First-principles data

RbLi2F3 (Immm); DFT (LDA) (remark: doubtful); hole conductivity effective mass (directional harmonic mean) 2.401 m0
Sr3Ca3GeO8 (C2/m); vdW-DF (remark: doubtful); hole conductivity effective mass (directional harmonic mean) 1.183 m0
ZnMoN2 (P63/mmc); LAK; hole conductivity effective mass (directional harmonic mean) 0.781 m0
Zn4TeSe3 (Cm); DFT (r2SCAN) (remark: doubtful: this method may have relaxed the cell to another structure than the given one); hole conductivity effective mass (directional harmonic mean) 0.437 m0; G_VRH 11.08 GPa; Young's modulus E in the Hill approximation 27.56 GPa; highest Gamma-point phonon wavenumber of the calculated cell 247.4 cm⁻¹; ZnSe–ZnTe mixing energy (I4/m endmembers as reference) 11.04 meV atom⁻¹
RbNaSn2Cl6 (R3); SG4; hole conductivity effective mass (directional harmonic mean) 1.151 m0
Sr2AsCl (R-3m); DFT (PBEsol); hole conductivity effective mass (directional harmonic mean) 0.554 m0; G_VRH 18.90 GPa; Young's modulus E in the Hill approximation 47.15 GPa; single-crystal elastic constant C11 64.77 GPa; single-crystal elastic constant C12 20.87 GPa
Cd5S2SeTe2 (R3m); rMS-RPBEl; hole conductivity effective mass (directional harmonic mean) 0.212 m0
Cd2SnSiAs4 (I-4); DFT (r2SCAN); hole conductivity effective mass (directional harmonic mean) 0.117 m0
Rb4Li2BiSb (Amm2); HSEsol (remark: doubtful); hole conductivity effective mass (directional harmonic mean) 2.579 m0
SnSbO2I (I4mm); DFT (r2SCAN); hole conductivity effective mass (directional harmonic mean) 0.876 m0
K3Bi3TeS2Se3 (Cm); DFT (PBEsol) (remark: doubtful: two programs disagree under PBEsol); hole conductivity effective mass (directional harmonic mean) 0.828 m0
AuAlS2 (P2/c); r2SCAN+rVV10; hole conductivity effective mass (directional harmonic mean) 0.362 m0
Ba2SiS2Se2 (P21/m); DFT (PBEsol); hole conductivity effective mass (directional harmonic mean) 0.847 m0; G_VRH 17.87 GPa; Young's modulus E in the Hill approximation 45.35 GPa; ν_H 0.269; aggregate compressional wave velocity V_P 3.542 km/s; isotropic aggregate V_S 1.991 km/s
In2SeS (R3m); DFT (LDA); hole conductivity effective mass (directional harmonic mean) 0.173 m0
MgSnCl6 (R-3); r2SCAN-L; hole conductivity effective mass (directional harmonic mean) 1.106 m0
GdOH (P4/nmm); LDA+U; hole conductivity effective mass (directional harmonic mean) 0.812 m0; maximum spin magnetic moment on a single atom 6.865 μ_B